r2SCAN meta-GGA run on ScTi4N5 [Immm, No. 71] finished: E_form = -1.99 eV per atom
r2SCAN meta-GGA run on Ti2W3Re2Os [R-3m, No. 166] finished: E_form = -0.34 eV per atom
GGA-PBEsol run on Ba2LaAs2Cl [P-3m1, No. 164] finished: E_form = -1.65 eV per atom
r²SCAN+rVV10 run on (OF2)(PF5) [C2/m, No. 12] finished: E_form = -1.89 eV per atom
r2SCAN meta-GGA run on Zn2Si5O12 [P21] finished: E_form = -2.71 eV per atom
r²SCAN+U run on Ba3NiO4 [R-3, No. 148] finished: E_form = -2.40 eV per atom
r2SCAN meta-GGA run on half-Heusler YNiBi [F-43m] finished: E_form = -0.76 eV per atom
r²SCAN+D4 run on AgBiGe2Se4 [Cm, No. 8] finished: E_form = -0.23 eV per atom
r²SCAN+rVV10 run on ThZrSe6 [Pm, No. 6] finished: E_form = -1.36 eV per atom
r2SCAN meta-GGA run on Ag2MgSnSe4 [Pc, No. 7] finished: E_form = -0.59 eV per atom
r²SCAN+rVV10 run on epsilon-Lu2S3 finished: E_form = -2.32 eV per atom
r2SCAN meta-GGA run on HfPtSn [F-43m, No. 216] finished: E_form = -1.08 eV per atom